DFT results

ωB97M-V//r²SCAN+rVV10 predicts that the reaction Al(Me2amd)* + H(Me2amd)(g) → Al(Me2amd)2* + H* (on O) (Me2amd = N,N'-dimethylacetamidinate) at a top Al atom (originally bonded to 3 O) on bare amorphous Al2O3 (1.11 nm² cell) (remark: not checked against measurements; a state may be metastable; crowded by its periodic images; one patch of a glass that a learned potential made) has a reaction energy of the ligand's uptake of -1.45 eV.
HSE06-D3(BJ)//r²SCAN+rVV10 gives the reaction Hf* + F* + HCl(g) → HfCl* + HF(g) at a top Hf atom (originally bonded to 6 F) on amorphous HfF₄ model (1.39 nm² cell) (remark: not checked against measurements; one site of one small amorphous model) a reaction energy of the ligand's uptake of 0.10 eV.
RPBE//r²SCAN+rVV10 predicts that the reaction Hf(HCOO)3* + F* + HCOOH(g) → Hf(HCOO)4* + HF(g) at a top Hf atom (originally bonded to 5 F and 1 O) on a-HfO₂ surface, F surface density 6.7 nm⁻² (1.19 nm² cell) (remark: not checked against measurements; a state may be metastable; one patch of a glass that a learned potential made; the surface is metastable, as it has a lower form) has a reaction energy of the ligand's uptake of 0.79 eV.
HSE06-D3(BJ)//r²SCAN+rVV10 predicts that the reaction Zr(NMe2)2* + F* + Ga(NMe2)3(g) → Zr(NMe2)3* + GaF(NMe2)2(g) at a top Zr atom (originally bonded to already come out onto the surface, 6.4 Å from its site, and has 6 F) on m-ZrO₂(1̄11) fluorinated to 18.0 F per nm² (in a rebuilt form of the surface, 1.33 nm² cell) (remark: not checked against measurements; includes a rearrangement of the surface; the surface has many rebuilt forms, and lower ones may exist; the surface is metastable, as it has a lower form) has a reaction energy of the ligand's uptake of 0.63 eV.
r²SCAN+rVV10 gives the reaction Hf(acac)3* + F* + Hacac(g) → Hf(acac)4* + HF(g) at a top Hf atom (originally bonded to 6 F) on HfF4(100) (1.52 nm² cell) (remark: not checked against measurements; a state may be metastable; crowded by its periodic images) a reaction energy of the ligand's uptake of 0.76 eV.
HSE06-D3(BJ)//r²SCAN+rVV10 predicts that the reaction La* + F* + HI(g) → LaI* + HF(g) at a top La atom (originally bonded to 9 F) on LaF₃ surface with (0001) orientation (1.33 nm² cell) (remark: not checked against measurements) has a reaction energy of the ligand's uptake of -0.43 eV.
RPBE//r²SCAN+rVV10 gives the reaction Al(CH3)* + F* + CH4(g) → Al(CH3)2* + HF(g) at a top Al atom (originally bonded to 5 F) on α-AlF₃(112̄0) (1.39 nm² cell) (remark: not checked against measurements; a state may be metastable) a reaction energy of the ligand's uptake of 3.19 eV.
rev-vdW-DF2//r²SCAN+rVV10 predicts that the reaction Sn(acac)3* + F* + Hacac(g) → Sn(acac)4* + HF(g) at a top Sn atom (originally bonded to 5 O and 1 F) on fluorinated (110)-oriented rutile SnO₂ with a surface fluorine concentration of 9.3 atoms nm⁻² (1.29 nm² cell) (remark: not checked against measurements; a state may be metastable; crowded by its periodic images; sensitive to the slab's thickness) has a reaction energy of the ligand's uptake of 0.96 eV.